DFT results

According to DFT-r2SCAN, La$_{2}$Pd$_{5}$Si (space group I4mm) has an interband part of Im ε(ω) at a photon energy of 0.5 eV of 43, an interband part of Im ε(ω) at a photon energy of 0.75 eV of 71, an interband part of Im ε(ω) at a photon energy of 1 eV of 55, an interband part of Im ε(ω) at a photon energy of 1.25 eV of 34, an interband part of Im ε(ω) at a photon energy of 1.5 eV of 25 and an interband part of Im ε(ω) at a photon energy of 2 eV of 14.